Simulation summary

Q: What does r2SCAN give for P substitution for Al at the coincidence-lattice interface between RhAl(110) and O-terminated α-quartz SiO2(0001) (1 solute per 1.25 nm², 10:6 surface unit cell match, twist angle 0°, SiO2 strain 0.9% and -1.1%) (remark: not checked against measurements; an idealized interface, with no sites tried inside the SiO2; the partner has distorted; the conductor would break within itself first; the fracture surfaces are metastable; the bare oxygen-rich face may have a lower form)?
A: The free-surface segregation energy from a substitutional site in bulk RhAl (negative if bound) (solute on the RhAl fracture surface) is -3.69 eV.